DFT results

compound, symmetry, case, method, remark, result
ZrSiO₄ with an amorphous structure, -, "reaction Si-O + H2O → Si-OH + H-O of one molecule with one Si-O bond, at one 1.64 Å bond picked as typical, with the attacked Si bonded to 4 O, and the leaving O to 1 Si and 2 Zr at angles of 113° and 132° to the bond, at the transition state", r²SCAN+rVV10, a learned potential made the glass; other bonds change too; the highest of 3 saddles; the H passes by way of another atom; a higher saddle may lie on the way, imaginary-mode wavenumber with the rest of the host held rigid 348 cm-1; internuclear distance r between the attacked silicon and the leaving oxygen 1.71 Å; Si(attacked)–O(molecule) distance 2.76 Å; distance between the attacking molecule's oxygen and the transferring hydrogen 1.56 Å; distance between the leaving O and the transferred H 1.09 Å
clean Ru(0001), -, "tetrakis(dimethylamido)hafnium adsorbed on a full inhibitor layer of butylphosphonic acid (bound by BuPO3H2 → PC4H10O3* + ½ H2; 5.7 per nm²), less one molecule per cell,, 1.57 nm² periodic slab model", transition-state theory on optB88-vdW//r²SCAN+rVV10, not checked against measurements; the reference layer relaxed to a lower form; with estimated vibrations, "150 °C rate constant for desorption as the intact molecule, as log10(k/s⁻¹) 10.2; 250 °C rate constant for desorption as the intact molecule, as log10(k/s⁻¹) 12.0; 350 °C rate constant for desorption as the intact molecule, as log10(k/s⁻¹) 13.1"
gaseous NiOF⁺, -, "quintet, cation of: fluorooxonickel", r²SCAN-D4//ωB97X-D3(BJ), "the singlet is spin-contaminated, so the true gap may differ much; a ground state's spin is unsure", singlet energy relative to the quintet (without ZPE) 0.29 eV
non-crystalline Si₃N₄ with 4.3 surface NH₂ and 4.3 surface NH per square nanometer, -, "reaction NH2* + HCOOH → O2CH* + NH3, at a gas pressure of 10 Pa, in a 1.16 nm² simulation cell", transition-state theory on ωB97M-V//r²SCAN+rVV10, r2SCAN+rVV10 missed its lab check on sticking probabilities; its edge-sharing tetrahedra may be unusually reactive; one patch of a glass that a learned potential made; the slab has a lower form, "log10 of net reaction events per site per second at 150 °C, disregarding competing reactions -0.2; log10 of net reaction events per site per second at 250 °C, disregarding competing reactions -0.1; log10 of net reaction events per site per second at 350 °C, disregarding competing reactions 0.0; log10 of net reaction events per site per second at 450 °C, disregarding competing reactions 0.0"
"trimethylsilylated α-cristobalite SiO₂(101) (2.4 OSiMe3/nm², 2.4 OH/nm²)", -, "band of the rock of CH3 bonded to Si (mixed with the antisymmetric Si-C stretch of CH3 bonded to Si; skeletal bend at Si bonded to three C and O; the 2nd highest in wavenumber of 3 such; 8 modes per cell), slab model with a cell area of 1.6 nm²", r²SCAN+rVV10, one of several forms of this termination, fraction of the band's vibrational character from the assigned motion 61 %
a-In–Ga–Zn–O with cation ratio In:Ga:Zn = 2:1:2, -, "In atom (neighbours O at 2.05, 2.11, 2.16 and 2.19 Å; H at 1.87 Å; nearest metal Zn at 3.07 Å; 1.87 Å from the defect) at an O vacancy holding two H (charge 0; as two H on metals; the missing O was bonded to 3 In and 1 Ga; nearest metals Ga at 1.9 Å, In at 2.3 Å, In at 2.6 Å, In at 2.6 Å and Ga at 3.3 Å)", HSE06 on r²SCAN geometries, "such values missed their lab check, which had only other elements; a learned potential made the glass", C_Q (e²qQ/h) of ¹¹⁵In 235 MHz; EFG tensor asymmetry 0.62
amorphous In-Ga-O with In:Ga = 3:1, -, "O atom (bonded to 3 In and 1 Ga; to 4 In without the defect; 1.76 Å from the defect) at an O vacancy (charge +2; the missing O was bonded to 3 In and 1 Ga; nearest metals Ga at 1.9 Å, In at 2.3 Å, In at 2.5 Å, In at 2.5 Å and In at 3.4 Å)", LAK on r²SCAN geometries, such values missed their lab check; a learned potential made the glass; includes a lasting rearrangement of the glass, ¹⁷O C_Q 1.42 MHz
"hydroxylated monoclinic HfO2(-111), with 2.3 terminal OH, 2.3 bridging OH and 2.3 H2O per nm²", -, "reaction O-H* + SiMe3(NMe2) → O-SiMe3* + HNMe2 (first ligand exchange), computational cell spanning 1.31 nm^2", r²SCAN+rVV10, not checked against measurements, adsorption energy E_ads of the reactant (negative = exothermic) -0.82 eV; overall reaction energy ΔE (isolated reactants → isolated products) -0.65 eV; ΔE from infinitely separated reactants to infinitely separated products for the best of the sites tested -0.92 eV
glassy InGaZnO₄, -, "Zn atom (bonded to 4 O and 1 H; to 4 O without the defect; 1.82 Å from the defect) at an O vacancy holding one H (charge +1; as H on metal; the missing O was bonded to 1 Ga and 2 Zn; nearest metals Zn at 1.8 Å, Zn at 2.6 Å, Ga at 3.5 Å, Zn at 3.6 Å and Zn at 3.6 Å)", HSE06 on r²SCAN geometries, such values missed their lab check; a learned potential made the glass; includes a lasting rearrangement of the glass, ⁶⁷Zn quadrupole coupling C_Q (eQV_zz/h) -20.0 MHz
"Ca/Ti co-substituted AlN in the layered hexagonal phase, kept flat, with cation-site fractions of 16.7% and 16.7%, respectively", -, "fully relaxed, single Al₃₂Ca₈Ti₈N₄₈ SQS", PBEsol, not checked against measurements, lattice constant a 3.437 Å; unit-cell dimension along the c axis 4.299 Å
CsHg, P1̄, "structure optimized with r2SCAN, axes chosen so that c > b > a", LAK + Boltzmann transport with a constant mean free path, the same calculation in r2SCAN missed its lab check; the mean Hall coefficient's sign depends on the scattering that is assumed, "orientation-averaged normal Hall coefficient at 295 K (low field, negative for n-type conduction) 1.50 ×10⁻¹⁰ m³/C"
Ni₂Al₃, P3̄m1, Ni self-interstitial (Niᵢ), r2SCAN, this method missed its lab check on diffusion in compounds; a lower path may exist, "migration barrier along c 5.21 eV; activation energy for diffusion along c (formation + migration), stoichiometric crystal at 300 °C 5.77 eV"